Calculations on spinel mercury chromium sulfide with PET-OMat-S (machine-learned potential) yield a volume of 19.7 Å³/atom.

With vdW-DF-cx, we obtain for VNb2ScB4 (P1) (P1 ordering, 59% unlike pairs) a calculated band gap of 0.00 eV.

With LDA, we obtain for HgCd2F6 (C2/c) a highest zone-centre vibration of the computed cell of 402.2 cm⁻¹ and an energy relative to the Immm order of 0.088 meV/atom.

With HSE06@PBE, we obtain for Ca2NF (P-3m1) a calculated band gap of 2.71 eV.

Calculations on scandium antimonide (Fm-3m) (with the lattice vectors of ScBi) with PBEsol yield a density of states within about 0.2 eV of the Fermi level of 0.188 states/eV per atom and a mean Fermi velocity of 6.030 10⁵ m/s.

Calculations on Sn2Ge2SeTe3 (Cm) with PBEsol (remark: doubtful: it includes the strain energy of another functional's geometry) yield a formation energy of -0.20 eV/atom.

Calculations on HfGe5N8 (R-3m) with PBE0 yield a calculated smallest direct gap of 3.222 eV.

With LDA, we obtain for ReSnS4 (P2/m) (with the lattice vectors of SnReSe4) a density of states within about 0.2 eV of the Fermi level of 0.719 states/eV per atom, a spin polarisation near the Fermi level of 17.44 % and a largest spin moment on one atom of 0.508 μB.

With r2SCAN, we obtain for InAl3N4 (Cm) (-3% uniaxial strain along [010]) a calculated band gap of 2.60 eV.

Experiment gives Al0.5In0.5N (alloy, wurtzite, P63mc) an optical gap of 2.56 eV (film, sputtered on sapphire, degenerate n-type 10^20-10^21 cm-3, Burstein-Moss shifted). Calculations on InAlN2 (P4/mmm) with HSE06 yield a calculated smallest direct gap of 3.216 eV.

Calculations on gamma′-Fe4C (ferromagnetic (111) sheets with alternating magnetization) with LDA yield a density of states within about 0.4 eV of the Fermi level of 1.588 states/eV per atom and a largest spin moment on one atom of 2.986 μB.

Calculations on Ru6NbTa (P4/mmm) with r2SCAN yield a formation energy of -0.18 eV/atom.

With LDA, we obtain for wurtz-stannite SnCdLi2S4 (+2.4% (001) biaxial strain) a hole mass (harmonic mean over directions) of 0.550 m_e.

With SevenNet-0 (machine-learned potential), we obtain for Pb2NaCsF6 (R3) an elastic constant C44 of 14.03 GPa, a Poisson's ratio (Hill average) of 0.367, a longitudinal speed of sound in a polycrystal of 2.797 km/s, a transverse speed of sound in a polycrystal of 1.280 km/s and an elastic Debye temperature of 156.3 K.

Calculations on titanium mononitride (+1.5% (001) biaxial strain) with MEAM (force field) yield an energy relative to the unstrained cell of 8.808 meV/atom and a mean in-plane stress, positive in tension of 9.452 GPa.

Calculations on HfPbBa2O6 (P4/mmm) with MACE-MPA-0 (machine-learned potential) yield a volume of 15.6 Å³/atom.